At the HSE06 level, Ag2CdSnS3Se (space group No. 8) shows an average distance d_avg from S to the 4 nearest atoms of 2.527 Å. At the r2SCAN level, YMg7C8N16 (space group No. 10) (far pair) shows a minimum Y–Y separation of 6.118 Å.